Computed values

Task: estimate the DFT-r2SCAN result for a one-monolayer-thick NbOI$_{2}$ nanosheet adopting the NbOI$_{2}$ structure type (under -1% biaxial strain, the two metal atoms per cell shifted oppositely, on the polar form's lattice) (remark: not checked against measurements).
Answer: energy relative to the polar phase 2.31 meV per 8-atom cell

Task: estimate the DFT-PBEsol result for the NbOI$_{2}$-type TiOCl$_{2}$ monolayer (in a form with the cell's two metals shifted opposite ways, on the polar form's lattice) (remark: not checked against measurements).
Answer: energy relative to the polar phase 2.68 meV per 8-atom cell

Q: What does r2SCAN+rVV10 give for an NbOI2-type monolayer of TiOBr2 (lowest form kept from a search in a 1×2 cell, on the polar form's lattice, space group Pmma) (remark: not checked against measurements; only roughly relaxed, and may have returned to the polar or another known form)?
A: The energy relative to the polar phase is 0.0 meV per 8-atom cell, the unsigned electrostatic potential step across it is 0.00 V and the out-of-plane distance Δz between the two surface atomic planes is 3.64 angstrom.

Q: What does DFT (LDA) give for an NbOI2-type monolayer of TaOF2 (in a form with no polar shift, on its own relaxed lattice) (remark: not checked against measurements; rough, as the gap is nearly or fully closed; it has no polar well)?
A: The energy relative to the polar phase is 0.0 meV per 8-atom cell.